AlNbO$_{4}$ (space group I4$_{1}$md, no. 109) | AM05 | hole mass (harmonic mean over directions) 1.816 m_e
Be$_{2}$CdZnSe$_{4}$ (space group P3m1, no. 156) | r²SCAN | hole mass (harmonic mean over directions) 0.472 m_e
Ca$_{6}$SeTe$_{3}$S$_{2}$ (space group C2, no. 5) | PBEsol | hole mass (harmonic mean over directions) 0.354 m_e | shear modulus (Hill average) 30.75 GPa | Young's modulus (Hill average) 75.83 GPa | highest zone-centre vibration of the computed cell 249.2 cm⁻¹ | energy of mixing from Ca6SeTe5 and Ca6SeS5 in the C2/m structure 40.52 meV/atom | Poisson's ratio (Hill average) 0.233
Ag$_{2}$B$_{2}$Te$_{2}$SSe (space group C2, no. 5) | MGGAC | hole mass (harmonic mean over directions) 0.510 m_e